* gaseous Nb(OH)2, name: dihydroxoniobium: binary-encounter-Bethe (BEB) theory on G0W0 levels//ωB97X-D3(BJ) (remark: not checked against measurements) total electron-impact ionization cross section at 8 eV 0.260 Å², total electron-impact ionization cross section at 10 eV 1.05 Å², total electron-impact ionization cross section at 12 eV 1.78 Å², total electron-impact ionization cross section at 15 eV 3.25 Å², total electron-impact ionization cross section at 20 eV 5.36 Å², total electron-impact ionization cross section at 30 eV 7.94 Å²